DFT results

Q: What does r²SCAN give for FeCoB (space group I41/amd)?
A: The crystal density is 7.65 g/cm³, the decomposition energy ΔE_d (compound minus competing phases) is 111 meV atom⁻¹, the cohesive energy per atom is 5.34 eV/atom and the DOS at E_F is 0.59 per eV per atom.